With DFT (r2SCAN), we obtain for Y₄SnSbSeS (#10) a bulk elastic modulus of 69 GPa.